Computed values

crystal; space group; method; result
BaCuSb; I41md, No. 109; r2SCAN+rVV10; "average Bader volume of Ba 27.7 Å3; average Bader volume of Cu 21.0 Å3; average Bader volume of Sb 36.7 Å3"
NbON; C2/m, No. 12; r2SCAN; "average Bader volume of Nb 9.7 Å3; average Bader volume of O 15.4 Å3; average Bader volume of N 14.5 Å3"